Computed values

When the neutral O vacancy (site 3 of 3) in CaMoSiO5 [C2/c] (32-atom host supercell) is calculated with PBEsol (remark: doubtful: the moment doesn't fit the electron count, so bands are partly filled on this k-mesh), the total magnetization of the cell is 6.667 μB and the largest on-site spin moment is 0.951 μB. When a neutral Se vacancy in Rb2Mn3Se4 [Ibam] (36-atom cell) is calculated with PBEsol (remark: not the ground state), the total magnetization of the cell is 58 μB and the largest on-site spin moment is 4.287 μB. When a Mn atom occupying a Mo lattice site in α-MoO3 [Pnma] (25% Mn-doped) is calculated with PBEsol+SOC, the total magnetization of the cell is 0.991 μB, the largest on-site spin moment is 0.811 μB and the highest atom-resolved orbital moment mL in absolute value is 0.024 μB. When a Bi atom occupying a Sr lattice site in cubic perovskite SrSiO3 (1 of 8 replaced) is calculated with r2SCAN (remark: doubtful), the total magnetization of the cell is 0.406 μB and the largest on-site spin moment is 0.033 μB. We ran HLE16 on the neutral N vacancy (next to 4 Al) in GaAl2N3 [I-4m2] (54-atom host supercell) and found that its total magnetization of the cell is 0.997 μB and its largest on-site spin moment is 0.049 μB. We ran HSE06 on substitutional Ir in diamond cubic Si (1 of 54 replaced) (remark: doubtful) and found that its total magnetization of the cell is 1 μB. We ran PBEsol on a Cr atom occupying a Cd lattice site in CdIn2O4 [I41/amd] (1 of 4 replaced) (remark: doubtful: the moment doesn't fit the electron count, so bands are partly filled on this k-mesh) and found that its total magnetization of the cell is 3.482 μB and its largest on-site spin moment is 2.738 μB. When Mg substituting for Tl (site 1 of 2) in RbScTl2I6 [R3] (1 in 6) is calculated with PBEsol, the total magnetization of the cell is 1 μB and the largest on-site spin moment is 0.413 μB. We ran PBEsol on a Mo atom occupying a Ga lattice site (4-fold site) in α-Ga4GeO8 (12.5% Mo-doped) (remark: doubtful: the moment doesn't fit the electron count, so bands are partly filled on this k-mesh) and found that its total magnetization of the cell is 2.624 μB and its largest on-site spin moment is 1.452 μB. When a Ge atom occupying an Al lattice site (next to 3 P and 1 Sb) in Al5PAsSb3 [R3m] (1 of 20 replaced) is calculated with BLYP (remark: doubtful: the moment doesn't fit the electron count, so bands are partly filled on this k-mesh), the total magnetization of the cell is 0.557 μB and the largest on-site spin moment is 0.082 μB. When a Tl atom occupying a Hg lattice site in HgZn2S2Se [P3m1] (1 of 4 replaced) is calculated with SCAN+rVV10 (remark: doubtful: the moment doesn't fit the electron count, so bands are partly filled on this k-mesh), the total magnetization of the cell is 0.777 μB and the largest on-site spin moment is 0.173 μB. We ran HISS on the neutral In vacancy (site 1 of 7) in In7GaTe3Se5 [P3m1] (48-atom host supercell) (remark: doubtful) and found that its total magnetization of the cell is 1 μB.